Crystal, Case, Method, Remark, Most positive thermodynamically stable charge state [e], Lower limit of the stable charge states [e]
beta-Ga2O3, Mo interstitial (Mo_i), r2SCAN with HSE06 band edges, a lower state may be missing; a further charge may be stable, 6, 1
tetragonal BaTiO3, Mg substitutional on Ba (Mg_Ba), DD-RSH-CAM, the perfect host is probably unstable at 0 K, 4, 0.00